Computed values

optB88-vdW//rev-vdW-DF2 predicts that Al(acac)(CH3) adsorbed on Al/Sc-terminated Al3Sc(111) (acac: acetylacetonate) (remark: the same calculation in rev-vdW-DF2 missed its lab check; some starts fell apart, so it may be short-lived) has a formation energy (against Al(s), CH4(g), H2O(g) and H2(g)) of 2.40 eV.
optB88-vdW//rev-vdW-DF2 predicts that RuCl2(CO) adsorbed on Ru(0001) precovered with 5.9 Cl per nm² (1.02 nm² cell) (remark: the same calculation in rev-vdW-DF2 missed its lab check on clean surfaces; an adsorbed state may be short-lived) has a formation energy (against Ru(s), CH4(g), H2O(g), HCl(g) and H2(g)) of 0.76 eV and a change in adsorption energy from the clean surface (positive if weaker) of 1.47 eV.
rev-vdW-DF2 gives SiI2CH3/Mo(110) (remark: this method missed its lab check) a formation energy (against CH4(g), SiH4(g), HI(g) and H2(g)) of -2.82 eV.
RPBE//rev-vdW-DF2 gives PF2 adsorbed on Si-terminated MnP-type RhSi(011) (axes b < a < c) (remark: the same calculation in rev-vdW-DF2 missed its lab check) a formation energy (against HF(g), PH3(g) and H2(g)) of -1.02 eV.
HISS predicts that a substitutional fluorine impurity (F_O) in amorphous InGaZnO4 prepared by melt quenching at 3 K/ps (on the site of the oxygen atom that had bonds of 1.87, 2.06 and 2.12 Å to Ga, Zn and In, E_F at the bottom of the conduction band, with respect to ½F2 and ½O2) (remark: a learned potential made the glass; not checked against measurements; one site in one model) has a formation energy (charge -1) of 0.19 eV.
rev-vdW-DF2 predicts that Mo/N-terminated β-Mo2N(001) with adsorbed CH2NH2 (remark: this method missed its lab check; the program warned about an electronic state) has a formation energy (against CH4(g), NH3(g) and H2(g)) of -0.05 eV.
RPBE//rev-vdW-DF2 gives Ir(CH3C(O)CC(CH3)O) adsorbed on Ir(111) (remark: the same calculation in rev-vdW-DF2 missed its lab check) a formation energy (against Ir(s), CH4(g), H2O(g) and H2(g)) of 8.08 eV.
rev-vdW-DF2 gives Al(acac) adsorbed on Cu(111) (acac: acetylacetonate) (remark: this method missed its lab check) a formation energy (against Al(s), CH4(g), H2O(g) and H2(g)) of 2.94 eV.
r²SCAN gives interstitial molecular O2 in amorphous gallium zinc oxide (Ga:Zn = 1:5) (void-edge site that at charge 0 holds end-on triplet O2, distal O not bonded to a metal, proximal O 2.46 Å from Zn, E_F at the conduction band bottom, measured against gas-phase O2) (remark: a learned potential made the glass; not checked against measurements, and a related check on crystals missed; without dispersion; one site in one model) a formation energy (charge 0) of 0.25 eV.
r2SCAN+rVV10//rev-vdW-DF2 gives cyclo[CCCH2CHCHCHCH2CH] adsorbed on Rh(211) (remark: the same calculation in rev-vdW-DF2 missed its lab check; the slab's lower magnetic state isn't used) a formation energy (against CH4(g) and H2(g)) of 7.52 eV.
RPBE//rev-vdW-DF2 predicts that Ni(CH2CHCH) adsorbed on Al/Ni-terminated NiAl(110) precovered with 12.8 Al per nm² (0.94 nm² cell) (remark: the same calculation in rev-vdW-DF2 missed its lab check on clean surfaces) has a formation energy (against Ni(s), CH4(g) and H2(g)) of 3.35 eV and a change in adsorption energy from the clean surface (positive if weaker) of -1.50 eV.
HSE06 predicts that interstitial H near the interface of amorphous Al2O3 on β-Ga2O3(-201) (0.0 Å into the β-Ga2O3 from interface 2, bonded to 1 O at charge +1, bonded to 1 Ga at charge -1, Fermi level at the VBM of β-Ga2O3, against H2 molecules) (remark: one site in one model; not checked against measurements) has a formation energy (charge +1) of -3.54 eV.
HSE06 gives a near-interface O vacancy in Al2O3/4H-SiC(0001) (2.9 Å into the amorphous Al2O3 from interface 1, the Si face, (0001), of 4H-SiC against Al2O3, at a site bonded to 3 Al, Fermi level at the VBM of 4H-SiC, against O2 molecules) (remark: one site in one model; not checked against measurements) a formation energy (charge +1) of 5.22 eV and a formation energy (charge 0) of 6.12 eV.
r2SCAN+rVV10//rev-vdW-DF2 predicts that CH(ads) on (Co,Si)-terminated CoSi(100) (Si precoverage = 16.2 atoms/nm²) (slab area 1.17 × 10⁻¹⁴ cm² per cell) (remark: the same calculation in rev-vdW-DF2 missed its lab check on clean surfaces; the surface itself rearranges; the layer rearranges into a lower form than its reference; the layer is metastable; the slab's lower magnetic state isn't used) has a formation energy (against CH4(g) and H2(g)) of -0.10 eV and a change in adsorption energy from the clean surface (positive if weaker) of -1.34 eV.
optB88-vdW//rev-vdW-DF2 predicts that Al(acac)(CH3) adsorbed on Al-terminated RuAl(100) (acac: acetylacetonate) (remark: the same calculation in rev-vdW-DF2 missed its lab check) has a formation energy (against Al(s), CH4(g), H2O(g) and H2(g)) of 1.47 eV.
optB88-vdW//rev-vdW-DF2 predicts that Mo(N(CH3)2)3 adsorbed on Si-terminated tetragonal MoSi2(112) (remark: the same calculation in rev-vdW-DF2 missed its lab check) has a formation energy (against Mo(s), CH4(g), NH3(g) and H2(g)) of 2.77 eV.
HSE06 (relaxed in HSE06) predicts that (O2)_i in amorphous In–Ga–Zn–O (In:Ga:Zn = 3:1:1) (cavity-adjacent position occupied in the 0 charge state by spin-triplet O2, both O atoms uncoordinated by metal, ε_F at the CBM, chemical potential taken from O2 gas) (remark: a learned potential made the glass; not checked against measurements, and a related check on crystals missed; without dispersion; one site in one model; includes a lasting rearrangement of the glass) has a formation energy (charge -1) of 0.82 eV and a formation energy (charge -2) of 0.36 eV.
DD-PBE0 predicts that amorphous indium gallium oxide (1:1 In:Ga) with one O replaced by N (O position with first-shell Ga at 1.90, 1.92 Å and In at 2.24 Å in the undefected host, E_F at the CB minimum, (1/2)N2 and (1/2)O2 as energy references) (remark: a learned potential made the glass; not checked against measurements, and a related check on crystals missed; one site in one model; may include the glass's own relaxation; includes a lasting rearrangement of the glass) has a formation energy (charge +1) of 5.24 eV.
r2SCAN+rVV10//rev-vdW-DF2 gives cyclo[CH(SiI2)CHCHCHCH] adsorbed on RuSi(110) (CsCl structure) with mixed Ru/Si termination (remark: the same calculation in rev-vdW-DF2 missed its lab check) a formation energy (against HI(g), SiH4(g), CH4(g) and H2(g)) of 2.38 eV.
r2SCAN+rVV10//rev-vdW-DF2 gives TaHF4/Al3Ta(110) (Al-terminated) (remark: the same calculation in rev-vdW-DF2 missed its lab check) a formation energy (against Ta(s), HF(g) and H2(g)) of -6.78 eV.